Formula, System, Method, Remark, Shift on doping of the fourth-lowest level into which the conduction band edge splits (minority spin) [eV], Spectral weight of the fourth-lowest level into which the conduction band edge splits (minority spin) [%]
"Cd-doped 4H-SiC (P6₃mc, 3.0×10²¹ cm⁻³, 6.25% of Si sites substituted)", "periodically repeated neutral dopants, h site coordinated by 4 C, r2SCAN lattice constants of the pristine host, site symmetry 3m, no SOC", TASK on r2SCAN geometries, "not checked against measurements; another form is close in energy, and other methods may prefer it; the conduction band edge is ill-defined", 0.872, 8